Computed values

Calculations on hydrogen interstitial (H_i) in a-In-Ga-Zn-O with In:Ga:Zn = 3:1:2 (E<sub>F</sub> at the CBM, referenced to ½H<sub>2</sub>) with HSE (remark: a learned potential made the glass; the activation energy is too high, to judge by measurements) yield a standard deviation over samples of the lowest formation energy plus long-range migration barrier, charge +1 of 0.13 eV.
With HSE06 (relaxed in HSE06), we obtain for hydrogen interstitial (H_i) in a-In-Ga-Zn-O with In:Ga:Zn = 5:1:6 (E<sub>F</sub> at the CBM, referenced to ½H<sub>2</sub>) (remark: a learned potential made the glass; the activation energy is too high, to judge by measurements) a standard deviation over samples of the lowest formation energy plus long-range migration barrier, charge +1 of 0.09 eV.
With HSE, we obtain for hydrogen interstitial (H_i) in a-In-Sn-Zn-O with In:Sn:Zn = 3:1:2 (E<sub>F</sub> at the CBM, referenced to ½H<sub>2</sub>) (remark: a learned potential made the glass; the activation energy is too high, to judge by measurements on In-Ga-Zn oxides) a standard deviation over samples of the lowest formation energy plus long-range migration barrier, charge +1 of 0.11 eV.
Calculations on interstitial H in amorphous SnO2 (Fermi level at the conduction band minimum, against ½H2) with r²SCAN (remark: a learned potential made the glass; the activation energy is too high, to judge by measurements on In-Ga-Zn oxides) yield a standard deviation over samples of the lowest formation energy plus long-range migration barrier, charge +1 of 0.12 eV.
With r²SCAN, we obtain for interstitial H in amorphous InGaZnO4 (cooled at 3 K/ps) (Fermi level at the conduction band minimum, against ½H2) (remark: a learned potential made the glass; the activation energy is too high, to judge by measurements) a standard deviation over samples of the lowest formation energy plus long-range migration barrier, charge +1 of 0.07 eV.
Calculations on interstitial hydrogen in amorphous tin zinc oxide (Sn:Zn = 1:2) (E<sub>F</sub> at the CBM, referenced to ½H<sub>2</sub>) with HSE (remark: a learned potential made the glass; the activation energy is too high, to judge by measurements on In-Ga-Zn oxides) yield a standard deviation over samples of the lowest formation energy plus long-range migration barrier, charge +1 of 0.14 eV.